First-principles data

## hexagonal CoGe (cobalt monogermanide) (No. 191)
r²SCAN results
mean Bader basin volume (Co): 11.1 Å³
mean Bader basin volume (Ge): 15.8 Å³

## tetragonal Hf5Fe4Ru (No. 123)
r²SCAN results
mean Bader basin volume (Hf): 13.7 Å³
mean Bader basin volume (Fe): 17.1 Å³
mean Bader basin volume (Ru): 20.6 Å³